Compound, Space group, System, Method, Remark, Surface energy [J/m2]
RuCoZnGe, F-43m, "(110) surface, 4.1 Å film", GGA-PBEsol, -, 1.86
Ir1 Ni1 Si2, Pmn2_1, "(100) surface, thickness t = 5.2 Å", LDA, doubtful: it includes the strain energy of another functional's geometry, 2.45
C2 Si1 Sn1, P3m1, "(11-20) surface, thickness t = 5.0 Å", PET-OMAD-S (machine-learned potential), -, 1.86
Mg4S3Te, P3m1, "(11-20) surface, 8.3 Å film", PET-OMat-S (machine-learned potential), -, 0.36
Co1 Ni1, R-3m, "(11-20) surface, thickness t = 4.9 Å", MEAM (force field), -, 2.02
Mg1 N2 Si1, R-3m, "(11-20) surface, thickness t = 5.7 Å", r²SCAN, -, 1.89
Ag1 Al1, R-3m, "(11-20) surface, thickness t = 7.3 Å", PET-MAD-S 1.6 (machine-learned potential), -, 1.06
Fe1 Ni1 Pt2, P4/mmm, "(110) surface, thickness t = 5.8 Å", EAM (force field), -, 2.57
Cr1 Si2, I4/mmm, "(110) surface, thickness t = 13.1 Å", r²SCAN, doubtful: it includes the strain energy of another functional's geometry, 2.17
Ge1 Mo1 Si1, I4mm, "(110) surface, thickness t = 4.6 Å", SevenNet-l3i5 (machine-learned potential), -, 1.18
Cl2 Fe1 P2 Ti2, Cm, "(010) surface, thickness t = 8.2 Å", PET-OMat-S (machine-learned potential), -, 0.45
Ba1 Fe2 S3, Cmcm, "(110) surface, thickness t = 6.8 Å", SevenNet-l3i5 (machine-learned potential), -, 0.19
In2AlAs3, Imm2, "(100) surface, 4.2 Å film", PET-MAD-S 1.6 (machine-learned potential), -, 0.54
Ge1 N2 O1 Si1, P2_1, "(001) surface, thickness t = 19.3 Å", MACE-MPA-0 (machine-learned potential), -, 1.41
Nb3Sn, Pm-3m, "(111) surface, 9.6 Å film", GGA-PBEsol, -, 1.83
1T-NiTe2, P-3m1, "(10-10) surface, 16.6 Å film", WC, doubtful: it includes the strain energy of another functional's geometry, 0.73